HSE06 with spin–orbit coupling run on orthorhombic Ag2ZnScF7 (Imm2, No. 44), mobile electrons finished: (PF/τ)_max (300 K) = 3.2 ×10¹⁰ W/(m K² s), (PF/τ)_max (600 K) = 8.9 ×10¹⁰ W/(m K² s), (PF/τ)_max (900 K) = 16 ×10¹⁰ W/(m K² s)